Calculated properties

r2SCAN predicts that GdAlSiO (space group R-3m, no. 166) has a volume of 18.0 Å³/atom. Boltzmann transport at a constant relaxation time (r²SCAN's bands fitted to HSE06's, with spin-orbit coupling) gives chalcopyrite AgInS2 (space group I-42d) (temperature: 600, bands: hse06, doping: 19) a Seebeck coefficient with 10¹⁹ holes per cm³ at 600 K from the bands alone of 447 μV/K, a conductivity mass with 10¹⁹ holes per cm³ at 600 K of 1.00 mₑ, a complexity factor with 10¹⁹ holes per cm³ at 600 K of 2.1, a peak power factor with holes at 600 K for 10 fs of 35.3 μW/(cm K²), a peak power factor with holes at 600 K for 10 fs along the best axis of 35.5 μW/(cm K²) and a ratio of the best axis's peak power factor with holes at 600 K to the worst axis's at that doping of 1.0. r2SCAN predicts that Rb2Ba2O (space group P63/mmc, no. 194) (wavelength: 633, thickness: 10) has a redness a* of -6, a yellowness b* of 10, a chroma C* of 12, a share of sunlight that a flat surface absorbs of 50 %, a transmittance of daylight through a film 10 nm thick of 69 % and a width of the hyperbolic range of photon energy of 0.00 eV. r2SCAN gives CaTa2N4 (space group C2/m, no. 12) a shear modulus of 96 GPa and a Young's modulus of 240 GPa. r²SCAN+rVV10 gives BiInSi2Te6 (space group R3, no. 146) a formation energy of -0.26 eV/atom. r²SCAN+U predicts that BiCu2O2(AsO4) (space group Pnma, no. 62) has a density of 6.64 g/cm³ and an energy above competing phases of 19 meV/atom. HSE06 with spin-orbit coupling gives α-PbSnF4 (space group P4/nmm) a theoretical band gap of 4.13 eV. In experiments on PbSnF4 (fluorite, Fm-3m), the band gap is 3.5 eV (quenched to room temperature). r2SCAN predicts that Ti2Fe4GaAs (space group P4/mmm) has a volume of 11.8 Å³/atom. HSE06 gives Hf2CoCuSn2 (space group I-42d, no. 122) a theoretical band gap of 0.43 eV. r²SCAN+rVV10 gives the (0001) surface of Ge2SbO6 (space group P-31m, no. 162) a work function of 4.53 eV. r2SCAN predicts that Sc3BN (space group R-3m, no. 166) has a bulk modulus of 108 GPa. r2SCAN predicts that half-Heusler ScNiBi (space group F-43m) has a theoretical least direct gap of 1.12 eV.